When Sr2ZnBi2 (Cmc2_1) is calculated with r2SCAN+rVV10, the density of states effective mass for electrons is 0.068 mₑ, the NC (300 K) is 4.4e+17 cm^-3, the spacing of the two lowest CBs is 0.64 eV, the effective hole mass is 0.44 mₑ, the density of states effective mass of holes is 0.62 mₑ and the valence band effective density of states Nv at room temperature is 1.2e+19 cm^-3. When AgCu(SeO4)2 (P-1) is calculated with r2SCAN shifted to the HSE06 gap, the calculated blueshift of the absorption onset from the bandgap is 0.16 eV, the direct absorption onset at α = 10 μm⁻¹ is 2.16 eV, the direct contribution to the absorption coefficient at 589 nm is 3.2 per μm and the ideal solar cell efficiency for a 0.5 μm thick absorber with direct absorption only is 19.2 %. We ran r2SCAN+rVV10 on TaMoSe2S2 (P-6m2) and found that its magnetization M is 0.1 μB/atom. We ran DFT (r2SCAN) on Ca2Mg3Pt2Ga (Cm) and found that its ε2 at 3 eV excluding the intraband (Drude) term is 7.4 and its ε2 at 5 eV excluding the intraband (Drude) term is 3.4. We ran DFT (r2SCAN) on Sc2HfNi4Ge2Si2 (Immm) and found that its Bader volume averaged over Sc sites is 10.2 Å^3, its Bader volume averaged over Hf sites is 14.3 Å^3, its Bader volume averaged over Ni sites is 13.4 Å^3, its Bader volume averaged over Ge sites is 20.4 Å^3 and its Bader volume averaged over Si sites is 14.2 Å^3. We ran DFT (r2SCAN) on Ce3Tb5N8 (R-3m) and found that its Tb–N nearest-neighbor distance is 2.48 Å and its Ce–N nearest-neighbor distance is 2.49 Å. When Au4GaGe (P2/m) is calculated with DFT (r2SCAN), the Ge 4s orbital occupancy per atom is 1.8, the Ge 4s-band center vs. EF (occupied states) is -8.28 eV, the Ge 4p orbital occupancy per atom is 2.8 and the Ge 4p-band center vs. EF (occupied states) is -4.11 eV. We ran r2SCAN+rVV10 on CsPb3Br7 (C2/m) and found that its G is 9.8 GPa, its tensile modulus is 26.0 GPa, its Poisson's ratio (μ) is 0.32, its volumetric mass density is 5.81 g/cm3, its bulk modulus (K) is 22.2 GPa and its Ranganathan–Ostoja-Starzewski anisotropy index is 1.8. We ran DFT (r2SCAN) on Ba2Pd6ZnSn (C2/m) and found that its volume-normalized absorption cross section of a small nanosphere in water (400–700 nm) is 18 μm²/μm³ and its volume-normalized absorption cross section of a small nanosphere in water (700–1350 nm) is 6.3 μm²/μm³. We ran r2SCAN+rVV10 on PdTeBrCl (P-1) and found that its formation energy is -0.5 eV/atom. We ran DFT (r2SCAN) on TbIrSi3 (I4mm) and found that its optical dielectric constant (real part, 633 nm) is 0.85 and its absorptive part ε2 of the complex permittivity for 633 nm light is 25. When Sr2Rh2Ga (Immm) is calculated with DFT (r2SCAN), the Bader volume averaged over Sr sites is 19.6 Å^3, the Bader volume averaged over Rh sites is 27.5 Å^3 and the Bader volume averaged over Ga sites is 20.3 Å^3.